Computed values

formula	space group	case	theory	E_surf [J/m^2]
As₃Cd₂PSn₂	#5	(100) surface plane, terminated by a half layer of As, with CdSn beneath	r²SCAN+rVV10	0.75
La-Pd-Al compound La₂Pd₃Al₅	#72	(010) surface plane, Al-terminated, with LaPd beneath	r2SCAN meta-GGA	1.22
MgZn2F6	P42/mnm	(001) surface, ending in ZnF2 over MgF2	r2SCAN meta-GGA	0.85
Sc-Ru-Ag compound Sc₂RuAg₃	#123	(100) surface plane, terminated by a half layer of Sc₂Ag, with RuAg₂ beneath	r2SCAN meta-GGA	1.60
Zr-Pd-Ga-Bi compound Zr₂Pd₂GaBi	#122	(110) surface plane, Zr₂Pd₂GaBi-terminated, with Zr₂Pd₂GaBi beneath	r2SCAN meta-GGA	1.63
Zr₆RuTe₂ (zirconium ruthenium telluride)	#189	(10-10) surface plane, Zr-terminated, with Te beneath	r2SCAN meta-GGA	1.19
Heusler Pd₂SnTi	#225	(100) surface plane, terminated by a half layer of Pd, with TiSn beneath	r2SCAN meta-GGA	1.64
CaTi₂O₅ (calcium titanium oxide)	#55	(010) surface plane, terminated by a half layer of Ti₂O₂, with O beneath	r2SCAN meta-GGA	1.35